Simulation summary

BePbSn2Te4 in P2/m by PBEsol → calculated density 6.994 g/cm³, nearest-neighbor distance averaged over all atoms 2.919 Å, lattice parameter a 7.400 Å, b lattice parameter 4.317 Å, lattice parameter c 7.572 Å, β (conventional cell) 108.9 deg